Simulation summary

r2SCAN meta-GGA run on Ni₈Si (I4/mmm, #139) finished: bulk modulus = 225 GPa
DFT-LDA run on Ga2NP (Cm) finished: V/N = 15 Å^3/atom
r2SCAN meta-GGA run on CeLaCd₃Pb₃ (P-4m2, #115), -2.4% biaxial strain in the (100) plane finished: electronic density of states near the Fermi level (within about 0.2 eV) = 0.998 states/eV per atom, E(ε) − E(0) = 9.368 meV atom⁻¹, direction-averaged in-plane stress σ_ip (positive for tension) = -2.334 GPa
DFT (PBEsol) run on Zr₁₀MoW (P-1, #2) finished: V/N = 21 Å^3/atom
HSE06 hybrid DFT run on rhombohedral lanthanum aluminum oxide, +1.2% shear strain between [1-100] and [11-20] finished: electron effective mass m* = 0.53 m0
r2SCAN meta-GGA run on CaPb₄Se₅ (I4/m, #87) finished: hole effective mass m_h* harmonically averaged over directions = 0.297 m0, median optical transition energy E_med = 3.249 eV
DFT (PBEsol) run on Sc₂Zr₆AsP₃ (Amm2, #38) finished: formation energy per atom = -1.1 eV atom⁻¹
r2SCAN meta-GGA run on ScFeO₃ (R-3c, #167) finished: a = 5.346 angstrom, lattice constant c = 12.98 angstrom, calculated density = 4.614 g cm⁻³, mean nearest-neighbour distance = 2.000 angstrom